Simulation summary

rhombohedral magnesium aluminium oxide (R3m), N-for-O substitution (N<sub>O</sub>) (site 2 of 4), 1 in every 16 substituted; PBE; lattice constant a 5.752 Å; lattice constant c 14.31 Å; mean distance from the doped site to its 4 nearest neighbours 1.992 Å; change in volume per atom 0.971 %
monoclinic O5 Ta1 V1 (010) (P2<sub>1</sub>/m), 9.3 Å thick film; r²SCAN+rVV10; theoretical smallest direct gap 1.489 eV
tetragonal copper indium ditelluride (I-42d); PBEsol; lattice constant a 6.171 Å; lattice constant c 12.37 Å; density 6.114 g/cm³; mean distance to the nearest neighbour 2.616 Å; shortest distance between two atoms 2.552 Å; vs observed: a = 6.188, c = 12.406 Å (chalcopyrite), density 6.1 g/cm³ (chalcopyrite)
tetragonal Na4 S1 Se1 (101) (P4/mmm), 11.5 Å thick film; PBE+D3(BJ); electron affinity 1.7 eV
Ba2SnTiO6 (P4mm); SevenNet-l3i5 (machine-learned potential); volume 14 Å³/atom
rhombohedral Ge7 Si1 (R3), B-for-Si substitution (B<sub>Si</sub>), 1 in every 4 substituted; LDA; density of states within about 0.4 eV of the Fermi level 0.160 states/eV per atom
trigonal Se1 Sn1 Te1 (11-20) (P3m1), 10.3 Å thick film; PBE; density of states within about 0.2 eV of the Fermi level 0.446 states/eV per atom
trigonal Al1 In1 N3 Sc1 (11-20) (P3m1), 7.8 Å thick film; PBE; electron affinity 3.5 eV
orthorhombic carborundum (Imm2), neutral interstitial Cu atom (Cu<sub>i</sub>), 30-atom supercell, Si-rich conditions; PBE+D3(BJ) (remark: doubtful: it includes the strain energy of another functional's geometry); defect formation energy 2.2 eV
monoclinic Fe1 S1 Te1 (P2<sub>1</sub>/c); MACE-MPA-0 (machine-learned potential); lowest optical phonon at the zone centre (negative if imaginary) 81.11 cm⁻¹
L12 CuPt<sub>3</sub>; LDA; volume 14 Å³/atom
monoclinic As4 Ga5 Sb1 (Cm), P-for-As substitution (P<sub>As</sub>) (site 3 of 4), 1 in every 12 substituted; PBE+D3 (remark: doubtful: it includes the strain energy of another functional's geometry); substitution energy -0.1 eV